First-principles data

| crystal | case | method | remark | result |
|---|---|---|---|---|
| TiSi(210) surface reaction C2H5* → CH3CH* + H* (Si-terminated slab, cell edges b < c < a) | - | harmonic transition-state theory on RPBE//rev-vdW-DF2 | the barrier may be too low, as DFT didn't follow the whole path | base-10 logarithm of the forward reaction rate constant in s⁻¹ at 200 °C 4.0; base-10 logarithm of the forward reaction rate constant in s⁻¹ at 300 °C 5.5; base-10 logarithm of the forward reaction rate constant in s⁻¹ at 400 °C 6.5; base-10 logarithm of the per-site reverse rate constant in s⁻¹ at 300 °C and unit coverages 5.8 |
| CHCHCHCHCH(ads) → CHCHCHCCH(ads) + H(ads) on Si-terminated TaSi2(10-12) | - | harmonic transition-state theory on optB88-vdW//rev-vdW-DF2 | the same calculation in rev-vdW-DF2 missed its lab check on barriers; the surface itself rearranges | base-10 logarithm of the forward reaction rate constant in s⁻¹ at 200 °C 6.2; base-10 logarithm of the forward reaction rate constant in s⁻¹ at 300 °C 7.5; base-10 logarithm of the forward reaction rate constant in s⁻¹ at 400 °C 8.4; base-10 logarithm of the per-site reverse rate constant in s⁻¹ at 300 °C and unit coverages 5.4 |
| SiH4(ads) → SiH3(ads) + H(ads) on Mo(110) at a Br precoverage of 6.2 nm⁻² | 1.12 nm² cell | harmonic transition-state theory on optB88-vdW//rev-vdW-DF2 | the same calculation in rev-vdW-DF2 missed its lab check on clean surfaces' barriers; an adsorbed state may be short-lived; it may split as it lands | base-10 logarithm of the forward reaction rate constant in s⁻¹ at 200 °C 12.5; base-10 logarithm of the forward reaction rate constant in s⁻¹ at 300 °C 12.6; base-10 logarithm of the forward reaction rate constant in s⁻¹ at 400 °C 12.7 |
| elementary step AlH3I* + TiI3* → TiHI3* + AlH2I* on Al-terminated Al3Ti(110) | - | harmonic transition-state theory on rev-vdW-DF2 | this method missed its lab check on barriers | log10 k_fwd (s⁻¹ per site, unit coverages) at 200 °C 10.3; log10 k_fwd (s⁻¹ per site, unit coverages) at 300 °C 10.7; log10 k_fwd (s⁻¹ per site, unit coverages) at 400 °C 11.0; base-10 logarithm of the per-site reverse rate constant in s⁻¹ at 300 °C and unit coverages 8.3 |
| the reaction MoO(HCl)NCl2* → MoONCl2* + HCl* on Mo/N-terminated β-Mo2N(001) | - | harmonic transition-state theory on r2SCAN+rVV10//rev-vdW-DF2 | the same calculation in rev-vdW-DF2 missed its lab check on barriers; the surface itself rearranges; only an estimate, as no saddle converged | base-10 logarithm of the forward reaction rate constant in s⁻¹ at 200 °C -18.7; base-10 logarithm of the forward reaction rate constant in s⁻¹ at 300 °C -13.1; base-10 logarithm of the forward reaction rate constant in s⁻¹ at 400 °C -9.1; base-10 logarithm of the per-site reverse rate constant in s⁻¹ at 300 °C and unit coverages -16.1 |
| C2H5(ads) → CH3CH(ads) + H(ads) on Al-terminated RuAl(100) | - | harmonic transition-state theory on optB88-vdW//rev-vdW-DF2 | the same calculation in rev-vdW-DF2 missed its lab check on barriers | base-10 logarithm of the forward reaction rate constant in s⁻¹ at 200 °C -6.5; base-10 logarithm of the forward reaction rate constant in s⁻¹ at 300 °C -3.2; base-10 logarithm of the forward reaction rate constant in s⁻¹ at 400 °C -0.8; base-10 logarithm of the per-site reverse rate constant in s⁻¹ at 300 °C and unit coverages 2.9 |
| SiH2CH3(ads) → SiHCH3(ads) + H(ads) on hexagonal MoSi2(10-11) (Si termination) | - | harmonic transition-state theory on r2SCAN+rVV10//rev-vdW-DF2 | the same calculation in rev-vdW-DF2 missed its lab check on barriers | base-10 logarithm of the forward reaction rate constant in s⁻¹ at 200 °C 10.2; base-10 logarithm of the forward reaction rate constant in s⁻¹ at 300 °C 10.7; base-10 logarithm of the forward reaction rate constant in s⁻¹ at 400 °C 11.0; base-10 logarithm of the per-site reverse rate constant in s⁻¹ at 300 °C and unit coverages 5.7 |
| the reaction Hf(N(CH3)2)2N* + H* → Hf(N(CH3)2)N* + HN(CH3)2* on Hf/N-terminated HfN(100) | - | harmonic transition-state theory on r2SCAN+rVV10//rev-vdW-DF2 | the same calculation in rev-vdW-DF2 missed its lab check on barriers; the program warned about an electronic state; the saddle is only one stage's, and another may be higher; a much lower path may exist; DFT didn't follow the whole path | log10 k_fwd (s⁻¹ per site, unit coverages) at 200 °C -16.6; log10 k_fwd (s⁻¹ per site, unit coverages) at 300 °C -11.4; log10 k_fwd (s⁻¹ per site, unit coverages) at 400 °C -7.7; base-10 logarithm of the per-site reverse rate constant in s⁻¹ at 300 °C and unit coverages 4.9 |